First-principles data

InGaZnO₄ (amorphous), O atom (bonded to 1 In, 1 Ga and 1 Zn; 3.66 Å from the defect) at an O vacancy (charge 0; the missing O was bonded to 2 In and 1 Ga; nearest metals In at 1.4 Å, Ga at 1.7 Å, In at 2.2 Å, Ga at 3.7 Å and Ga at 3.7 Å); HSE06 on r²SCAN geometries (remark: such values missed their lab check; a learned potential made the glass); NQCC C_Q for ¹⁷O: 5.94 MHz
amorphous In-Ga oxide (In:Ga = 1:1), O atom (bonded to 2 In and 1 Ga; 3.91 Å from the defect) at interstitial H (charge +1; as a hydroxyl; nearest metals Ga at 2.4 Å, In at 2.7 Å, In at 2.8 Å, Ga at 3.1 Å and Ga at 3.3 Å); LAK on r²SCAN geometries (remark: such values missed their lab check; a learned potential made the glass); NQCC C_Q for ¹⁷O: 4.57 MHz
amorphous 4:2:3 indium-gallium-zinc oxide, O atom (bonded to 2 In and 1 Ga at 1.86 to 2.18 Å), defect-free, quenched sample 5; LAK on r²SCAN geometries (remark: such values missed their lab check; a learned potential made the glass; the sign means little, as η is near 1); NQCC C_Q for ¹⁷O: 2.11 MHz
amorphous In-Ga-Zn oxide (In:Ga:Zn = 3:2:1), O atom (bonded to 3 In and 1 Ga at 1.95 to 2.39 Å), defect-free, quenched sample 2; HSE06 on r²SCAN geometries (remark: such values missed their lab check; a learned potential made the glass; the sign means little, as η is near 1); NQCC C_Q for ¹⁷O: 2.06 MHz